Simulation summary

indium copper vanadium sulfide In₂CuVS₄ (No. 38) by LDA => formation energy -0.51 eV atom⁻¹
LuAu3As2 (C2/m), at 7.5 GPa by GGA-PBEsol => density of states N(E) averaged over approximately E_F ± 0.4 eV 0.229 states/eV per atom
zirconium selenide Zr₅Se₄ (No. 87) by SevenNet-l3i5 (machine-learned potential) (remark: without LO-TO splitting) => ω_max(Γ) 206 cm⁻¹
Al₂Ga₂P₃Sb (No. 160) by evGW0@r2SCAN => computed energy gap 1.21 eV